Calculations on a surface Ta atom (bonded to 10 Ta, and to 2 Cl of the adsorbate; 0.1 Å above the adsorbate-free surface's top heavy atom; one of 2 alike) beside reacted MoCl5 (split into Mo (on Ta) and 5 × Cl (on Ta)) on clean Ta(110) (adsorbed at a surface density of 0.81 × 10¹⁴ per cm²) with r²SCAN on r²SCAN+rVV10 geometries (remark: other products may be lower) yield a Bader charge of Ta (ground state) of 0.20 e and a Bader charge of Ta (with the core hole, counting its charge) of -0.47 e.
With r²SCAN on r²SCAN+rVV10 geometries, we obtain for a surface Ta atom (bonded to 3 N, and to F and Mo of the adsorbate; 0.1 Å above the adsorbate-free surface's top heavy atom) beside reacted MoF6 (split into F4Mo (on Ta) and 2 × F (on Ta)) on bare θ-TaN(0001), ending in Ta (adsorbed at a surface density of 1.12 × 10¹⁴ per cm²) (remark: the surface is metastable, as it has a lower form; other products may be lower) a Bader charge of Ta (ground state) of 1.05 e and a Bader charge of Ta (with the core hole, counting its charge) of 0.43 e.